Computed values

Formula & Space group & Method & States at the Fermi level [per eV per atom] \\
\hline
Co$_4$Ga$_5$Ti & P4/mmm & r2SCAN & 0.45 \\